Simulation summary

Crystal; Symmetry; Functional; Result
Fr3Al2H9; P63/mmc; r2SCAN; "energy above hull 0.0 meV/atom; density 4.57 g/cm³; formation energy with spin-orbit coupling -0.301 eV/atom"
Sr6PtBi2; #189; r2SCAN+rVV10; "resistivity times mean free path along worst axis 351 ×10⁻¹⁶ Ω m²; spin polarisation of current 14 %"
Tl-2212 (Tl2Ba2CaCu2O8); -; HSE06; calculated band gap 0.6 eV
Y2MgIr2; #15; r2SCAN; "mean Bader basin volume (Y) 16.1 Å³; mean Bader basin volume (Mg) 7.3 Å³; mean Bader basin volume (Ir) 33.3 Å³"
HfBi2; #58; r2SCAN+rVV10; "states at the Fermi level per eV per atom of its element (Hf 5d) 0.31; states at the Fermi level per eV per atom of its element (Bi 6s) 0.011; states at the Fermi level per eV per atom of its element (Bi 6p) 0.15"
KRhF6; #148; r2SCAN; largest spin moment within a sphere 1.00 μB
LaCoRhGa2; P21/m; r2SCAN; volume 18 Å³/atom
Na3LaSc2Te6; #12; r2SCAN+rVV10; "mean Bader basin volume (Na) 10.1 Å³; mean Bader basin volume (La) 22.9 Å³; mean Bader basin volume (Sc) 12.1 Å³; mean Bader basin volume (Te) 47.8 Å³"
Sr2Rh3O8; #12; r2SCAN shifted to the HSE06 gap; "calculated onset above band gap 0.05 eV; onset of direct absorption at 10 per μm 1.67 eV; direct absorption at 589 nm 45 per μm; efficiency of an ideal solar cell 0.5 μm thick by direct absorption 28.4 %"
Sc3Ir2Cu; P4/mmm; r2SCAN; bulk modulus 141 GPa
CoGa2Al; #63; r2SCAN; net moment 0.0 μB/atom
YAu4In3; #166; r2SCAN; volume 21 Å³/atom
K2NbBr6; #139; r2SCAN+rVV10; "electron density of states mass 3.0 m_e; effective density of conduction states at 300 K 1.3e+20 per cm³; distance to the next conduction band of its spin 0.00 eV; distance to the conduction bottom of the other spin 0.46 eV; hole mass 2.0 m_e; hole density of states mass 3.1 m_e"
CaAt2; #164; r2SCAN+rVV10; "electron mass (in the ab plane) 0.51 m_e; electron mass (along c) 2.9 m_e"
Mn2CrAl; #225; r2SCAN; net moment 1.1 μB/atom
tetragonal GeAs; -; r2SCAN; "states at the Fermi level per eV per atom of its element (Ge 4s) 0.085; states at the Fermi level per eV per atom of its element (Ge 4p) 0.17; states at the Fermi level per eV per atom of its element (As 4s) 0.031; states at the Fermi level per eV per atom of its element (As 4p) 0.18"
RbNa(O2)2; P-1; r2SCAN; "other spins edge below the valence band top 0.49 eV; other spins edge above the conduction band bottom 3.84 eV"
ordered Cs0.5Na0.5BBr4; #147; r2SCAN+rVV10 shifted to the HSE06 gap; "onset of direct absorption at 1 per μm 6.06 eV; calculated onset above band gap 0.11 eV; onset of direct absorption at 10 per μm 6.30 eV; direct absorption at 589 nm 0.00 per μm; efficiency of an ideal solar cell 0.5 μm thick by direct absorption 0.0 %"
SeBr2; #227; HSE06; "calculated least direct gap 1.21 eV; calculated band gap with spin-orbit coupling 0.00 eV"
LaScAu2Ga2; #164; r2SCAN; "states at the Fermi level per eV per atom of its element (La 5d) 0.67; states at the Fermi level per eV per atom of its element (La 4f) 0.062; states at the Fermi level per eV per atom of its element (Sc 3d) 0.43; states at the Fermi level per eV per atom of its element (Au 5d) 0.069; states at the Fermi level per eV per atom of its element (Ga 4s) 0.011; states at the Fermi level per eV per atom of its element (Ga 4p) 0.29"
In2O(TeO3)2; #15; r2SCAN shifted to the HSE06 gap; "refractive index at long wavelengths 1.99; electronic permittivity 3.96; refractive index at 589 nm 2.05; birefringence at long wavelengths 0.016; birefringence at 589 nm 0.022; Abbe number 24"
Cu3O2(PO4); #36; r2SCAN; mean electron mass 3.40 m_e
Li2MgSiSe4; #31; r2SCAN; "electron density of states mass 0.73 m_e; effective density of conduction states at 300 K 1.6e+19 per cm³; distance to the next conduction band 0.07 eV; hole mass 1.4 m_e; hole density of states mass 3.4 m_e; effective density of valence states at 300 K 1.6e+20 per cm³"
CsCdCo2Br8; #148; r2SCAN+U+rVV10; calculated band gap 0.0 eV